Simulation summary

a-SiO2 with OH coverage of 4.1 nm⁻², C atom (bonded to 3 H and N; one of 4 alike) of intact adsorbed Hf(NEtMe)4, surface concentration Γ = 0.69 nm⁻² / PBEsol ΔSCF on r2SCAN+rVV10 geometries (remark: its lab check passed, but had no case like this; one small patch, and a learned potential made the glass; the surface is metastable, as it has a lower form; at best metastable, as a reacted form is lower) / BE(C 1s) relative to E_vac of the surface prior to adsorption (single-line experimental calibration) 290.81 eV